DFT results

trigonal AsS2Sc3 in No. 164 / DFT-PBEsol / formation enthalpy -1.83 eV atom⁻¹
trigonal Cd2CsRbSb2 in No. 164, Sn_Sb, 1 out of 8 / DFT (LDA) (remark: doubtful: the moment doesn't fit the electron count, so bands are partly filled on this k-mesh) / total magnetization of the cell 0.575 μ_B / largest single-site spin moment (m_max) 0.362 μ_B